Q: What does HSE give for W2SSe3 [P-3m1] (P-3m1 order with 5% unlike pairs) (remark: doubtful: it includes the strain energy of another functional's geometry)?
A: The energy difference ΔE with respect to the P-3m1 arrangement having 20% dissimilar-atom pairs is -0.112 meV/atom.